W<sub>5</sub>Si<sub>3</sub> (110) (I4/mcm) deposited on AlInAs<sub>2</sub> (100) (P-4m2) [zincblende (110)] by r2SCAN+rVV10 (remark: this method failed a lab check: work of separation) → work of separation 2.36 J/m²